First-principles data

## amorphous HfO2 with 6.7 OH per nm², after replacing 1.7 OH per nm² by F, 1.20 nm² cell
r²SCAN+rVV10 results
remark: one patch of a glass that a learned potential made
mean Bader charge before the modification (surface Hf bonded to 1 F of the added atoms): 2.72 e
mean Bader charge after the modification (surface Hf bonded to 1 F of the added atoms): 2.75 e
mean length of the intact back bonds to O before the modification (surface Hf bonded to 1 F of the added atoms): 2.162 Å
mean length of the intact back bonds to O after the modification (surface Hf bonded to 1 F of the added atoms): 2.157 Å

## pair of neutral Se and Zr atoms in vacuum, lowest unrestricted SCF solution located
scalar-relativistic r²SCAN results
net number of unpaired spins (0.7 Å apart): 0.00
net number of unpaired spins (0.8 Å apart): 0.00
net number of unpaired spins (0.9 Å apart): 0.00
net number of unpaired spins (1 Å apart): 0.00
net number of unpaired spins (1.1 Å apart): 2
net number of unpaired spins (1.2 Å apart): 4